Simulation summary

Within r²SCAN, Zr2Hf (space group Pnma) is found to have a nearest neighbours (Hf–Zr) of 3.16 Å and a nearest neighbours (Zr–Zr) of 3.17 Å.
Within r²SCAN, Zn2Ag4Ba3 (space group C2/m) is found to have a nearest neighbours (Ag–Zn) of 2.67 Å and a nearest neighbours (Ba–Ag) of 3.50 Å.
Within r²SCAN, Mo3VNb4 (space group Pmmm) is found to have a nearest neighbours (Nb–Mo) of 2.75 Å and a nearest neighbours (Nb–V) of 2.78 Å.
Within r2SCAN+rVV10, MgRb2GeCl6 (space group Fm-3m) is found to have a nearest neighbours (Mg–Cl) of 2.48 Å, a nearest neighbours (Ge–Cl) of 2.62 Å and a nearest neighbours (Rb–Cl) of 3.60 Å.